{"formula": "substitutional Ru on the Ti site in amorphous Ti42Si8N50", "case": "arithmetic mean over sites", "xc": "PBEsol on r2SCAN geometries", "remark": "not checked against measurements; a learned potential made the glass; some hops don't start from their lowest state; the electronic state varies in some hops; sites were chosen for an easy hop of the host's atom", "barrier to hop into a neighbouring Ti vacancy [eV]": 1.18}
{"formula": "Ru on Ti's site in amorphous TiSi", "case": "mean over sites", "xc": "RPBE on r2SCAN geometries", "remark": "not checked against measurements; a learned potential made the glass; sites were chosen for an easy hop of the host's atom", "barrier to hop into a neighbouring Ti vacancy [eV]": 0.81}
{"formula": "substitutional Cu on the Ti site in amorphous TiSi", "case": "arithmetic mean over sites", "xc": "DFT (r2SCAN)", "remark": "not checked against measurements; a learned potential made the glass; other atoms move most in some hops; sites were chosen for an easy hop of the host's atom", "barrier to hop into a neighbouring Ti vacancy [eV]": 0.16}
{"formula": "Ag on Ti's site in amorphous Ti42C17N41", "case": "mean over sites", "xc": "PBEsol on r2SCAN geometries", "remark": "not checked against measurements; a learned potential made the glass; only 1 site gave a value; sites were chosen for an easy hop of the host's atom", "barrier to hop into a neighbouring Ti vacancy [eV]": 0.28}
{"formula": "substitutional Mo on the Ti site in amorphous Ti38B25N37", "case": "arithmetic mean over sites", "xc": "DFT (r2SCAN)", "remark": "not checked against measurements; a learned potential made the glass; the electronic state varies in some hops; sites were chosen for an easy hop of the host's atom", "barrier to hop into a neighbouring Ti vacancy [eV]": 1.71, "activation energy of the vacancy hop relative to Ti's own (barrier difference less binding) [eV]": 0.72}
{"formula": "substitutional B on the Ti site in amorphous Ti42C17N41", "case": "arithmetic mean over sites", "xc": "DFT (r2SCAN)", "remark": "not checked against measurements; a learned potential made the glass; sites were chosen for an easy hop of the host's atom", "barrier to hop into a neighbouring Ti vacancy [eV]": 1.63}
{"formula": "substitutional Rh on the Ti site in amorphous TiB2", "case": "arithmetic mean over sites", "xc": "PBEsol on r2SCAN geometries", "remark": "not checked against measurements; a learned potential made the glass; sites were chosen for an easy hop of the host's atom", "barrier to hop into a neighbouring Ti vacancy [eV]": 1.34}
{"formula": "substitutional Zn on the Ti site in amorphous Ti42C17N41", "case": "arithmetic mean over sites", "xc": "RPBE on r2SCAN geometries", "remark": "not checked against measurements; a learned potential made the glass; some hops end in hardly any well; other atoms move most in some hops; sites were chosen for an easy hop of the host's atom", "barrier to hop into a neighbouring Ti vacancy [eV]": 0.36}